Simulation summary

crystal & space group & system & method & remark & result \\
\hline
outward diffusion of O at the Ru(0001) surface & - & 1.7 O atoms/nm², from its most stable site up to 2.15 Å deep to that on the surface & RPBE on rescaled rev-vdW-DF2 geometries & - & overall energy barrier without zero-point correction 0.42 eV \\
a-In-Zn-O (cation ratio In:Zn = 5:1) & - & In atom (bonded to 6 O; 3.48 Å from the defect) at interstitial H (charge -1; as a hydroxyl; nearest metals In at 2.5 Å, In at 2.6 Å, In at 2.6 Å, In at 2.7 Å and In at 3.0 Å) & r2SCAN & such values missed their lab check, which had only other elements; a learned potential made the glass; it may ionize in a larger cell; metals trap two of the electrons, and in HSE06 such forms are almost never as stable as charge +1; includes a lasting rearrangement of the glass & ¹¹⁵In nuclear quadrupole coupling constant (C_Q) 277 MHz; asymmetry parameter η of the electric field gradient tensor 0.62 \\
the gas-phase dissociative ionization e⁻ + SiFBrI2 → SiBrI2⁺ + F + 2 e⁻ & - & - & PBE0-D3(BJ)//ωB97X-D3(BJ) & not checked against measurements & 0 K thermochemical limit for the reaction 13.36 eV \\
Y substituting for N in free-standing single-layer h-BN & - & - & r2SCAN+rVV10 & the same atoms are lower as another defect; a lower bound, as the guest's own compounds aren't counted; not checked against measurements & neutral defect formation energy under B-rich conditions, with μ_Y referenced to hcp Y 7.12 eV; neutral defect formation energy under N-rich conditions, with μ_Y referenced to hcp Y 9.81 eV \\
a Ge dangling bond (backed by three Ge) near the interface of GeO2 on Ge(001) & - & 1.5 Å into the Ge from interface 2, total charge 0, reaction: Ge• + H2O → Ge-OH + H & HISS & one path at one site in one model; the released atom ends up bonded, not free; an end point may not be fully relaxed; the path dips below its end; not checked against measurements & energy of the final state with respect to the neutral dangling bond plus free H2O 1.17 eV \\
dissociation of adsorbed SiH2CH3 to adsorbed CH3 and SiH2 on Si-terminated TiSi(210) (lattice constants b < c < a) & - & - & optB88-vdW//rev-vdW-DF2 & the same calculation in rev-vdW-DF2 missed its lab check & Ea from the adsorbed reactant 1.25 eV \\
amorphous 2:2:1 indium-gallium-zinc oxide & - & O atom (bonded to 2 In, 1 Ga and 1 Zn; 2.77 Å from the defect) at interstitial H (charge -1; as H on metal; nearest metals In at 1.9 Å, In at 2.0 Å, In at 2.8 Å, In at 3.1 Å and In at 3.4 Å) & r2SCAN & not checked against measurements; a learned potential made the glass; usually not the lowest form at this charge; without the cell's charged background, about 0.2 eV higher per unit of positive charge; with the core hole its sign may differ & initial-state contribution to the O 1s binding energy shift from the average over O atoms in the defect-free film -0.06 eV; initial-state ΔBE(O 1s) vs. the same atom without the defect -0.03 eV \\
amorphous 2:3:1 indium-gallium-zinc oxide & - & Ga atom (neighbours O at 1.82, 1.84 and 1.84 Å; nearest metal Ga at 3.16 Å; 1.8 Å from the defect) with the most spin in its sphere at an O vacancy (charge +1; the missing O was bonded to 1 In and 2 Ga; nearest metals Ga at 1.8 Å, In at 2.1 Å, Ga at 2.6 Å, Ga at 3.4 Å and Ga at 3.7 Å) & LAK on r2SCAN geometries & not checked against measurements; a learned potential made the glass; the isotropic part lacks core polarization; this form is never the stable one in HSE06 & ⁶⁹Ga isotropic HFC constant 944 MHz; smallest-magnitude principal value of the ⁶⁹Ga hyperfine tensor 893 MHz; intermediate-magnitude principal component of the gallium-69 hyperfine interaction 895 MHz; largest-magnitude ⁶⁹Ga A-tensor principal component 1044 MHz \\
the reaction SiN(CH3)2* → N(CH3)2* + Si* on Si-terminated NbSi2(10-12) & - & - & r2SCAN+rVV10//rev-vdW-DF2 & the same calculation in rev-vdW-DF2 missed its lab check; a lower path, on which other bonds change too, may exist & Ea from the adsorbed reactant 0.96 eV \\
Mo & Im-3m & step along [001] on the (110) surface, unreconstructed, one layer high, from the vicinal (750) surface with terraces 13.3 Å wide & PBEsol & - & E_step(unrelaxed) − E_step(relaxed) per step period 237 meV; number of extra broken bonds per step period relative to the terraces (3.25 Å cutoff) 2; translational period parallel to the ledge 3.13 Å; height of the surface step 2.21 Å \\
LiNbO3 (lithium niobate) & No. 161 & LiNbO3-type structure, in tension along [10-11], other stresses relaxed & RPBE & the structure may change to another form before the highest stress; past the first instability in r2SCAN & true tensile stress σ at ε = 10% 4.87 GPa; true tensile stress σ at ε = 12.5% 5.33 GPa; true tensile stress σ at ε = 15% 5.82 GPa; true tensile stress σ at ε = 16.4% 5.90 GPa; true tensile stress σ at ε = 17.5% 5.88 GPa; true tensile stress σ at ε = 18.1% 5.77 GPa \\
MgO (magnesium oxide) & No. 225 & in shear on (110) along [001], other stresses relaxed & r2SCAN & past the first instability in r2SCAN & lowest phonon frequency on a small supercell's q-grid at shear strain γ = 31.5% (zone-center acoustic modes omitted, negative for an unstable mode) 1.77 THz \\
a-In-Zn-O (cation ratio In:Zn = 1:1) & - & O atom (bonded to 3 In and 1 Zn; 3.40 Å from the defect) at interstitial H (charge -1; as a hydroxyl; nearest metals In at 2.6 Å, In at 2.6 Å, Zn at 2.7 Å, In at 2.7 Å and In at 2.9 Å) & r2SCAN & not checked against measurements; a learned potential made the glass; it may ionize in a larger cell; metals trap two of the electrons, and in HSE06 such forms are almost never as stable as charge +1; without the cell's charged background, about 0.2 eV higher per unit of positive charge; with the core hole its sign may differ & initial-state contribution to the O 1s binding energy shift from the average over O atoms in the defect-free film -0.06 eV; initial-state ΔBE(O 1s) vs. the same atom without the defect 0.00 eV \\
gas-phase reaction Si(OEt)4 → Si(OH)(OEt)3 + C2H4 & - & - & transition-state theory on ωB97M(2)//PBE0-D3(BJ) & not checked against measurements & log10 of the high-pressure-limit rate constant in s⁻¹ at 200 °C -15.0; log10 of the high-pressure-limit rate constant in s⁻¹ at 300 °C -9.8; log10 of the high-pressure-limit rate constant in s⁻¹ at 400 °C -6.2 \\
elementary step TaNBr2* → TaNBr* + Br* on the N-terminated (10-11) surface of ε-phase TaN & - & - & harmonic transition-state theory on rev-vdW-DF2 & this method missed its lab check on barriers & log10(k1/s⁻¹), forward step, T = 200 °C 9.1; log10(k1/s⁻¹), forward step, T = 300 °C 9.6; log10(k1/s⁻¹), forward step, T = 400 °C 10.0; common logarithm of the rate constant of the back reaction in s⁻¹ per site, at 300 °C and unit coverages 8.2 \\
Al(CH3CH(CH2)CH3)2(acac)/IrAl(110) (Al/Ir-terminated) & - & acac: acetylacetonate & r2SCAN+rVV10//rev-vdW-DF2 & the same calculation in rev-vdW-DF2 missed its lab check on binding energies & G_ads (harmonic), 10 Pa, 200 °C -0.60 eV; G_ads (harmonic), 10 Pa, 300 °C -0.23 eV; G_ads (harmonic), 10 Pa, 400 °C 0.13 eV \\
clean TiN(100) & - & reaction MoF6 → MoF5* + F* at a full inhibitor layer of aniline (bound by aniline → C6H6N* + ½ H2; 4.5 per nm²), less one molecule per cell,, 1.78 nm² cell & rev-vdW-DF2//r2SCAN+rVV10 & not checked against measurements; from a constrained structure, not a true saddle; the top may be a constrained point on the way into the layer & saddle-point energy relative to the isolated reactants -1.03 eV; ΔETS, inhibited minus uninhibited surface, each at its best site 2.59 eV \\
formation of AsH3 and GaF(OH)2(H2O) from HF and Ga(OH)2(AsH2)(H2O) in aqueous solution & - & undissociated molecules at 1 mol/L in pure water, no explicit solvent & r2SCAN-D4/SMD//B3LYP-D4 & checked against only a few measurements; the continuum hydrates HF too weakly & ΔG of reaction (25 °C) -46.0 kJ/mol \\
Y/Ta co-substituted Pca2₁ Hf0.5Zr0.5O2 (Y on 6.25% of cation sites, Ta on 6.25% of cation sites) & - & stress-free, one quasi-random Hf14Zr14Y2Ta2O64 cell, uniform polarization reversal with the polar and spacer layers swapping roles & PBEsol & not checked against measurements; another path to the same state is lower & energy barrier for polarization reversal 85.9 meV per formula unit \\
reaction Si2Cl6* → 2 SiCl3* on Ni-terminated δ-Ni2Si(100) (axes b < a < c) & - & - & RPBE//rev-vdW-DF2 & only an estimate, as no saddle converged & ETS relative to the gas-phase reactant 0.84 eV \\
a-TiO2 with an OH site density of 4.1 sites/nm² & - & reaction Mo(CO)6 → Mo(CO)5* + CO, 1.46 nm² cell, gas at 10 Pa & transition-state theory on optB88-vdW//r2SCAN+rVV10 & r2SCAN+rVV10 missed its lab check on sticking probabilities; one patch of a glass that a learned potential made & Arrhenius activation energy for reaction from the adsorbed state (250 °C) 1.31 eV; lg(k/s⁻¹) for the reaction starting from the adsorbed state, 250 °C 0.1; log10 of the reverse rate constant in s⁻¹ at 250 °C 6.9; lg of the reactive collision probability at the surface at 250 °C -9.8 \\
a-WO3 surface (4.1 OH nm⁻²) representing the native oxide of tungsten & - & reaction Ru(tmm)(CO)3 → C7H5O3Ru* + H* (by C-H scission; Ru(tmm)(CO)3 = tricarbonyl(trimethylenemethane)ruthenium), 1.46 nm² cell, gas at 10 Pa & transition-state theory on rev-vdW-DF2//r2SCAN+rVV10 & this method missed its lab check on sticking probabilities; one patch of a glass that a learned potential made; the product can fall back, so it assumes a further step that takes 1 s; with estimated vibrations & log10(r_net / s⁻¹) per site at 150 °C, competing reactions neglected -25.8; log10(r_net / s⁻¹) per site at 250 °C, competing reactions neglected -23.6; log10(r_net / s⁻¹) per site at 350 °C, competing reactions neglected -22.0; log10(r_net / s⁻¹) per site at 450 °C, competing reactions neglected -20.9 \\
vacuum-separated HfO2 (001) slab containing 6 cation planes and constructed from the non-centrosymmetric orthorhombic structure (space group Pca2_1) & - & polar axis c, 1×2 cell, with 1 × (OH⁻ added on the positive face and H⁺ added on the negative face) per 52 Å² cell & r2SCAN+rVV10 & not checked against measurements & interplanar spacing of cation planes 1 and 2, indexed from the surface the polarization points toward 2.475 Å; interplanar spacing of cation planes 2 and 3, indexed from the surface the polarization points toward 2.566 Å; interplanar spacing of cation planes 3 and 4, indexed from the surface the polarization points toward 2.531 Å; interplanar spacing of cation planes 4 and 5, indexed from the surface the polarization points toward 2.595 Å; interplanar spacing of cation planes 5 and 6, indexed from the surface the polarization points toward 2.532 Å \\
atomic N on the Si-terminated MnP-type RhSi(011) surface & - & axes b < a < c, 1.3 N atoms/nm², most stable site & BEEF-vdW on rescaled rev-vdW-DF2 geometries & the same calculation in rev-vdW-DF2 missed its lab check on pure metals & Ead of N with μ_N = E(NH3) − (3/2) E(H2) (gas-phase molecules, negative if exothermic) 1.61 eV \\